Relaxed structures from a DFT study of Zn at the Σ3 (112)[1-10] symmetric tilt grain boundary (coherent twin) in bcc W

They can include metastable forms and reference structures, such as a clean host or a free molecule. Learned potentials proposed many of the starting structures, and made any amorphous part.

A bicrystal and its third vector (W119Zn), relaxed in r2SCAN:
120
Lattice="8.9633 0 0 4.4816 8.2333 -0.0059 0 -0.0188 26.0513" pbc="T T T"
W 4.483 0.482 -0.001
W 8.962 0.482 -0.001
W 4.481 3.228 -0.002
W 8.964 3.228 -0.002
W 4.479 5.97 0
W 8.966 5.97 0
W 2.241 2.284 1.375
W 6.722 2.284 1.373
W 6.722 5.028 1.373
W 11.204 5.028 1.369
W 6.722 7.773 1.372
W 11.204 7.775 1.374
W 4.481 1.377 2.634
W 8.964 1.378 2.635
W 4.482 4.122 2.634
W 8.961 4.122 2.633
W 4.48 6.866 2.632
W 8.964 6.866 2.631
W 2.239 0.444 3.936
W 6.722 0.447 3.934
W 2.241 3.193 3.934
W 6.721 3.19 3.934
W 6.721 5.935 3.934
W 11.203 5.934 3.936
W 4.479 2.281 5.222
W 8.963 2.281 5.222
W 4.483 5.027 5.22
W 8.96 5.026 5.22
W 4.48 7.77 5.221
W 8.962 7.77 5.221
W 2.24 1.371 6.515
W 6.721 1.369 6.521
W 2.24 4.107 6.53
W 6.721 4.113 6.52
W 6.722 6.858 6.519
W 11.203 6.856 6.516
W 4.486 0.459 7.813
W 8.958 0.459 7.814
W 4.475 3.207 7.814
W 8.969 3.207 7.813
W 4.478 5.944 7.812
W 8.966 5.945 7.811
W 2.24 2.26 9.138
W 6.722 2.297 9.097
W 6.722 5.03 9.103
W 11.203 5.049 9.108
W 6.722 7.768 9.077
W 11.203 7.771 9.102
W 4.497 1.367 10.393
W 8.947 1.366 10.394
W 4.478 4.106 10.395
W 8.966 4.106 10.394
W 4.514 6.863 10.414
W 8.929 6.863 10.415
Zn 2.241 0.453 11.632
W 6.723 0.45 11.639
W 2.241 3.228 11.663
W 6.723 3.212 11.666
W 6.722 5.915 11.663
W 11.204 5.946 11.666
W 4.465 2.236 12.997
W 8.978 2.236 12.999
W 4.48 4.986 13.037
W 8.964 4.985 13.036
W 4.477 7.717 13.036
W 8.968 7.717 13.037
W 2.241 0.419 14.33
W 6.722 0.413 14.38
W 2.241 3.17 14.394
W 6.723 3.15 14.387
W 6.722 5.907 14.401
W 11.204 5.909 14.4
W 4.483 6.82 15.648
W 8.962 6.82 15.648
W 4.477 1.33 15.653
W 8.968 1.329 15.654
W 4.483 4.072 15.655
W 8.963 4.071 15.656
W 2.241 2.253 16.938
W 6.723 2.252 16.942
W 6.722 7.746 16.935
W 11.204 7.75 16.947
W 6.723 5 16.951
W 11.205 5.005 16.954
W 4.481 0.428 18.234
W 8.964 0.427 18.233
W 4.482 3.172 18.237
W 8.965 3.172 18.237
W 4.482 5.916 18.236
W 8.963 5.917 18.236
W 2.241 1.335 19.531
W 6.722 1.337 19.531
W 2.24 4.08 19.532
W 6.722 4.079 19.532
W 6.722 6.826 19.531
W 11.204 6.828 19.534
W 4.48 2.248 20.831
W 8.963 2.248 20.831
W 4.481 4.994 20.832
W 8.962 4.994 20.832
W 4.48 7.738 20.83
W 8.962 7.738 20.83
W 2.24 0.415 22.118
W 6.722 0.416 22.119
W 2.24 3.159 22.118
W 6.722 3.16 22.117
W 6.721 5.905 22.115
W 11.203 5.903 22.116
W 4.481 1.348 23.417
W 8.963 1.347 23.418
W 4.482 4.091 23.418
W 8.961 4.091 23.418
W 4.481 6.836 23.417
W 8.962 6.836 23.417
W 2.241 2.259 24.68
W 6.722 2.255 24.68
W 6.722 5.001 24.679
W 11.204 5.001 24.677
W 6.722 7.745 24.678
W 11.204 7.745 24.678

A bicrystal and its third vector (W59Zn), relaxed in r2SCAN:
60
Lattice="4.4816 2.7444 -0.002 -4.4816 5.4888 -0.0018 -0.0044 -0.0122 26.0126" pbc="T T T"
W -0.001 0.482 0.001
W 0.001 3.224 0.002
W -0.001 5.969 0
W 2.239 2.283 1.378
W -2.243 5.03 1.373
W 2.241 5.03 1.372
W -0.002 1.38 2.634
W 0 4.123 2.631
W 0 6.868 2.634
W -2.243 3.191 3.935
W 2.239 3.194 3.932
W -2.24 5.934 3.934
W -0.001 2.286 5.218
W -0.002 5.029 5.219
W -0.002 7.773 5.22
W 2.239 1.374 6.512
W -2.243 4.114 6.517
W 2.242 4.11 6.528
W -0.004 0.464 7.805
W 0.007 3.209 7.806
W -0.005 5.949 7.808
W 2.228 2.268 9.139
W -2.231 5.032 9.071
W 2.242 5.039 9.09
W -0.01 1.373 10.381
W -0.034 4.124 10.402
W 0.044 6.877 10.396
W -2.242 3.18 11.648
W 2.238 3.246 11.648
Zn -2.228 5.961 11.611
W 0.023 2.26 12.987
W -0.007 4.99 13.031
W -0.021 7.738 12.996
W -2.253 5.918 14.306
W -2.253 3.174 14.373
W 2.249 3.18 14.372
W 0.001 1.345 15.63
W -0.006 4.087 15.622
W -0.012 6.832 15.626
W 2.235 2.265 16.908
W -2.25 5.012 16.906
W 2.238 5.016 16.923
W -0.005 0.441 18.206
W -0.006 3.187 18.207
W -0.007 5.93 18.203
W -2.248 4.095 19.502
W 2.235 4.093 19.498
W -2.248 6.837 19.496
W -0.007 2.263 20.799
W -0.009 5.008 20.798
W -0.007 7.751 20.798
W -2.249 3.171 22.083
W 2.233 3.173 22.083
W -2.248 5.916 22.081
W -0.008 1.36 23.383
W -0.008 4.104 23.382
W -0.007 6.849 23.381
W 2.232 2.267 24.643
W -2.249 5.012 24.641
W 2.231 5.013 24.643

A bicrystal and its third vector (W19Zn), relaxed in r2SCAN:
20
Lattice="4.4816 0 0 0 2.7444 -0.0029 0 -0.0273 25.9556" pbc="T T T"
W 2.24 2.23 1.379
W 4.481 1.337 2.635
W 2.24 0.404 3.941
W 4.481 2.249 5.223
W 2.24 1.328 6.531
W 4.481 0.427 7.799
W 2.24 2.24 9.119
W 4.481 1.354 10.356
Zn 2.24 0.64 11.644
W 4.481 2.265 12.953
W 2.24 0.421 14.284
W 4.481 1.347 15.566
W 2.24 2.252 16.847
W 4.481 0.429 18.145
W 2.24 1.332 19.438
W 4.481 2.244 20.737
W 2.24 0.408 22.021
W 4.481 1.338 23.321
W 2.24 2.251 24.585
W 4.481 0.428 25.951
